Computed values

Si(110) with H termination away from the reaction site, reaction H2S(g) → SH* + H* (dissociative adsorption) at two bonded surface atoms (bare Si and bare Si), lateral cell area of 1.25 nm² / transition-state theory on r2SCAN+rVV10 (remark: this method missed its lab check on barriers) / base-10 logarithm of the rate constant (s⁻¹) at 400 °C, with the adsorbed state as the initial state: 12.0 / base-10 logarithm of the rate constant (s⁻¹) at 600 °C, with the adsorbed state as the initial state: 12.2 / base-10 logarithm of the rate constant (s⁻¹) at 800 °C, with the adsorbed state as the initial state: 12.3 / base-10 logarithm of the rate constant (s⁻¹) at 1000 °C, with the adsorbed state as the initial state: 12.4
amorphous SiO2 with 4.1 OH per nm², reaction OH* + CF3COOH → O2CCF3* + H2O (surface group's replacement), 1.45 nm² cell / transition-state theory on ωB97M-V//r2SCAN+rVV10 (remark: not checked against measurements; one patch of a glass that a learned potential made) / base-10 logarithm of the rate constant (s⁻¹) at 400 °C, with the adsorbed state as the initial state: 2.6
bare silicon (001) wafer surface, 2×1 reconstructed, reaction AsH3(g) → AsH2* + H* (dissociative adsorption) at the two atoms of one dimer (bare Ge and bare Ge), lateral cell area of 2.36 nm² / transition-state theory on HSE06-D3(BJ)//r2SCAN+rVV10 (remark: r2SCAN+rVV10 missed its lab check on barriers; the adsorbed state is at another site) / base-10 logarithm of the rate constant (s⁻¹) at 400 °C, with the adsorbed state as the initial state: 6.1 / base-10 logarithm of the rate constant (s⁻¹) at 600 °C, with the adsorbed state as the initial state: 7.6 / base-10 logarithm of the rate constant (s⁻¹) at 800 °C, with the adsorbed state as the initial state: 8.6 / base-10 logarithm of the rate constant (s⁻¹) at 1000 °C, with the adsorbed state as the initial state: 9.2
(111) surface of rhodium carrying 1.0 Br per nm² on the terrace, etch step *RhBr2 + *Br → RhBr3(g) (the Rh is an adatom, and takes Br from the terrace), A = 0.99 nm² per surface cell / transition-state theory on r2SCAN+rVV10 (remark: not checked against measurements; a higher saddle may lie on the way; r2SCAN+rVV10's magnetism here may be an artefact; the products lie above the transition state) / log10(k [s⁻¹]) of the activated step at 25 °C: 6.3 / log10(k [s⁻¹]) of the activated step at 250 °C: 9.0 / log10(k [s⁻¹]) of the activated step at 600 °C: 10.5